monoclinic CuPt₄Pd₃ (No. 12); DFT-r2SCAN; average Pd Bader charge 0.11 e; average Pt Bader charge -0.19 e; average Cu Bader charge 0.44 e
C24H16Cl4Cu2FeN8 (P-1); DFT-r2SCAN; r2SCAN gap without SOC 1.78 eV
cubic Co₆Y₁₂Ge (No. 204); DFT-r2SCAN; total magnetic moment per atom 0.03 μB per atom
orthorhombic Ga₆Mn₆Zr (No. 44); DFT-r2SCAN; average Zr Bader charge 1.50 e; average Mn Bader charge 0.15 e; average Ga Bader charge -0.40 e